DFT (r2SCAN) run on chalcopyrite ZGP finished: ion-clamped dielectric constant (r²SCAN) = 10.56 [experimental value: electronic permittivity = 10.07 (chalcopyrite)]
DFT (r2SCAN) run on Y6In2O [Fm-3m] finished: G = 32 GPa, Young's modulus E = 83 GPa
r2SCAN0 run on fergusonite dysprosium niobate finished: ion-clamped dielectric constant = 4.09, lowest optical phonon frequency ω_opt(Γ) = 123 1/cm, highest zone-centre vibrational frequency including the LO shift = 879 1/cm
hybrid DFT (HSE06) run on BaCa2O3 [P-3m1], temperature: 300 finished: lattice thermal conductivity along the c axis at 300 K (BTE, HSE06) = 3.24 W/(m·K)